{"compound": "ZrO2", "space_group": "Pca21, #29", "system": "Ca-on-Zr substitution", "method": "r²SCAN with HSE06 band edges + a polaron self-interaction correction", "remark": "a charge may not be stable; such peaks were too low in GaN", "peak emission energy E_em for electron capture at charge -1 (if radiative) [eV]": 3.37}
{"compound": "Ta on Mo's site in free-standing monolayer 2H-MoTe2", "method": "rev-vdW-DF2", "remark": "not checked against measurements", "neutral formation energy with elemental references body-centred cubic tantalum and molybdenum [eV]": -0.07}
{"compound": "clean Si(001)-2×1 with a single P atom immediately beneath the site", "system": "reaction SiH2Cl2(g) → SiHCl2* + H* (dissociative adsorption) at the two atoms of one dimer (bare Si and bare Si), 2.36 nm² slab cell", "method": "RPBE//r²SCAN+rVV10", "remark": "not checked against measurements", "adsorption energy before reaction, E(adsorbed) − E(separated) [eV]": 0.19, "E(product) − E(separated reactants) [eV]": -1.63}
{"compound": "underdense amorphous InGaZnO4 of density 5.24 g/cm³", "system": "Zn atom (bonded to 4 O; 2.70 Å from the defect) (the higher in coupling of 2 such) at interstitial H (charge +1; as a hydroxyl; nearest metals Zn at 2.7 Å, Zn at 2.7 Å, Zn at 2.7 Å, Zn at 3.5 Å and In at 3.8 Å)", "method": "LAK on r²SCAN geometries", "remark": "such values missed their lab check; a learned potential made the glass", "electric quadrupole interaction constant C_Q(⁶⁷Zn) [MHz]": 38.8}